Q: What does DFT-r2SCAN give for an O atom (bonded to 4 In; 3.60 Å from the defect) at an O vacancy (charge 0; the missing O was bonded to 3 In and 1 Zn; nearest metals In at 2.0 Å, In at 2.2 Å, In at 2.5 Å, Zn at 3.3 Å and In at 3.5 Å) in non-crystalline In-Zn oxide of metal composition In:Zn = 5:1 (remark: not checked against measurements; a learned potential made the glass; it may ionize in a larger cell; with the core hole its sign may differ)?
A: The initial-state oxygen 1s core-electron binding energy minus its mean value in the film without defects is -0.15 eV and the ΔEB(O 1s, initial state) with respect to the same site in the defect-free cell is -0.03 eV.

Task: estimate the r²SCAN+rVV10 result for the reaction AlMe2(OiPr) → AlMe(OiPr)* + Me* (dissociative adsorption) on clean tantalum (110) surface (surface supercell of 1.23 nm²) (remark: the saddle may be that of another motion).
Answer: q_Bader of the reacting Al atom at the TS 1.74 e and q_Bader of the reacting C atom at the TS -0.74 e